First-principles data

Crystal	Case	Method	Remark	Result
O vacancy capturing one H in amorphous Sn-Zn-O (Sn:Zn = 2:1)	electron chemical potential at the CBM, 6 sampled sites that can bind excess electrons	HSE06	a learned potential made the glass; not checked against measurements	proportion of sites with equilibrium charge state +1 100 %
interstitial H in amorphous In-Sn-Zn oxide (In:Sn:Zn = 4:1:1)	18 sampled sites that can trap electrons, Fermi level at the conduction band minimum	HSE06 (relaxed in HSE06)	a learned potential made the glass; not checked against measurements	proportion of sites with equilibrium charge state +1 100 %
H interstitial in amorphous Sn-Zn-O (Sn:Zn = 1:2)	electron chemical potential at the CBM, 18 sampled sites that can bind excess electrons	r2SCAN	a learned potential made the glass; not checked against measurements	proportion of sites with equilibrium charge state +1 100 %
H interstitial in amorphous In-Mg-Zn-O (In:Mg:Zn = 3:1:2)	electron chemical potential at the CBM, 12 sampled sites that can bind excess electrons	DD-PBE0	a learned potential made the glass; not checked against measurements	proportion of sites with equilibrium charge state +1 92 %; proportion of sites with equilibrium charge state -1 8 %